With vdW-DF-C09, we obtain for RuTa2 (I4/mcm, tetragonal) (remark: doubtful: it includes the strain energy of another functional's geometry) an enthalpy of formation of -0.07 eV per atom.
With rev-vdW-DF2, we obtain for SnInRhRu (F-43m, cubic) a calculated E_gap of 0.00 eV.
With optB88-vdW, we obtain for CsCl-type InRh an average DOS within approximately ±0.4 eV of the Fermi level of 0.557 states/eV per atom.
Calculations on TeO2 (tellurium dioxide) (C2/c, monoclinic) with HSE06+D3(BJ) yield a calculated E_gap of 3.85 eV. As measured, TeO2 (amorphous) has an optical gap of 3.44 eV.
Calculations on CaTe (F-43m) (at 1.5 GPa) with DFT-r2SCAN yield a direction-averaged optical dielectric constant of 3.990, a mean long-wavelength refractive index of 1.998 and a ne − no of 0.000.
With DFT-HSE06, we obtain for Ta4Au (Fmmm) a softest optical mode frequency at q = 0 (negative if unstable) of 34.35 cm^-1.
With r2SCAN+rVV10, we obtain for FeSc (Pm-3m, cubic) an average DOS within approximately ±0.2 eV of the Fermi level of 1.482 states/eV per atom, a mean Fermi velocity ⟨vF⟩ of 3.021 10⁵ m/s, a spin polarisation of the electronic states near the Fermi level of -65.47 % and a maximum spin magnetic moment on a single atom of 2.624 Bohr magnetons.
Calculations on 2H-MoTe2 (P63/mmc) (+1% uniaxial strain along [11-20], other dimensions held) with r2SCAN+rVV10 yield a ΔE vs. the undeformed cell of 0.892 meV atom⁻¹ and a uniaxial stress (+ tensile, − compressive) of 1.233 GPa.
With DFT (LDA), we obtain for MgCdO2 (P4/mmm, tetragonal) (remark: without LO-TO splitting) a highest Γ-point phonon frequency of 505 cm^-1.
With DFT-r2SCAN, we obtain for anti-CdI2-type dititanium oxide (+1% uniaxial deformation along [1-100]) an average DOS within approximately ±0.2 eV of the Fermi level of 0.323 states/eV per atom, a mean Fermi velocity ⟨vF⟩ of 4.224 10⁵ m/s, a ΔE vs. the undeformed cell of 1.068 meV atom⁻¹ and a uniaxial stress (+ tensile, − compressive) of 2.906 GPa.
Calculations on PbGe2Si3N8 (R-3m, rhombohedral) with DFT-PBEsol yield a V/N of 10.0 Å³ per atom.
With MACE-MPA-0 (machine-learned potential), we obtain for InZn2SrSi (C2, monoclinic) a highest Γ-point phonon frequency of the simulation cell of 288.9 cm^-1.
Calculations on B7N4As3 (I-4m2, tetragonal) with SCAN+rVV10 (remark: doubtful: the gap is so narrow that the bands may be inverted) yield a hole effective mass mh* harmonically averaged over directions of 0.257 m₀.
Calculations on InGaTe5 (I-4) with DFT-PBEsol yield a V/N of 31.7 Å³ per atom.
Calculations on AlMnMo (I4mm, tetragonal) with LAK yield a V/N of 13.8 Å³ per atom.
Calculations on Bi2Be2LiK (P-3m1, trigonal) with r2SCAN+D3(BJ) yield a calculated direct gap Eg,dir of 0.753 eV.
With PET-OMat-S (machine-learned potential), we obtain for In7Sb2 (P-31m, trigonal) a softest optical mode frequency at q = 0 (negative if unstable) of 18.62 cm^-1.
Calculations on TaLaBa2O6 (C2/m, monoclinic) with WC yield a V/N of 16.0 Å³ per atom.
With DFT-PBEsol, we obtain for BeCd2S2Te (P3m1, trigonal) a V/N of 23.9 Å³ per atom.
Calculations on NiIrWV (Pmmm, orthorhombic) with PET-OMat-S (machine-learned potential) yield a bulk modulus B0 of 259 GPa.
Calculations on Cu3IrHgMg (R3m, rhombohedral) with DFT-PBEsol yield a calculated E_gap of 0.00 eV.
With DFT-HSE06, we obtain for HfBa2OS3 (Immm, orthorhombic) a calculated direct gap Eg,dir of 2.618 eV, a hole effective mass mh* harmonically averaged over directions of 0.631 m₀, a GH of 38.87 GPa, a Young's modulus (Voigt–Reuss–Hill average) of 99.06 GPa, a Poisson's ratio (Voigt–Reuss–Hill average) of 0.274 and an isotropic aggregate VP of 4.746 km s⁻¹.
With DFT (LDA), we obtain for SiGe (Imm2, orthorhombic) ((001) biaxial strain, ε = -2.4%) a ΔE vs. the undeformed cell of 12.66 meV atom⁻¹ and a mean in-plane normal stress in the tension-positive convention of -3.850 GPa.
Calculations on WMnAl (I4mm) with DFT-HSE06 (remark: without LO-TO splitting) yield a highest Γ-point phonon frequency of 366 cm^-1.